First-principles data

MEAM (force field) run on intermetallic MnFeCo (P3m1), +0.8% uniaxial strain along [11-20] finished: energy difference ΔE with respect to the unstrained lattice = 0.371 meV per atom, uniaxial stress (+ tensile, − compressive) = 1.247 GPa